Computed values

DD-RSH-CAM run on cubic CaF2, Cr_Ca (remark: this charge state isn't settled) finished: distance from the Cr atom to its nearest neighbour, F (charge +3) = 1.83 Å, displacement of the Cr atom from the lattice site (charge +3) = 0.27 Å, distance from the Cr atom to its nearest neighbour, F (charge +2) = 1.81 Å, displacement of the Cr atom from the lattice site (charge +2) = 0.26 Å, distance from the Cr atom to its nearest neighbour, F (charge +1) = 1.94 Å, displacement of the Cr atom from the lattice site (charge +1) = 0.00 Å